Computed values

- Ga4Pt3MnLa2 [P-4m2, no. 115]: r²SCAN quadrupole coupling size (Mn) 2.92 MHz, highest NQR line (Mn) 0.860 MHz
- Ga2Zn2Ba [I4/mmm, no. 139]: r²SCAN quadrupole coupling size (Ga) 23.4 MHz, highest NQR line (Ga) 11.7 MHz
- InNb6S8 [P-3]: r²SCAN quadrupole coupling size (Nb) 22.7 MHz, highest NQR line (Nb) 3.65 MHz
- SrIn2Se2S2 [Cccm]: r2SCAN+rVV10 quadrupole coupling size (In) 170 MHz, highest NQR line (In) 27.8 MHz, field gradient Vzz (Se) -21.6 ×10²¹ V/m², field gradient's asymmetry (Se) 0.35, field gradient Vzz (S) -9.24 ×10²¹ V/m², field gradient's asymmetry (S) 0.64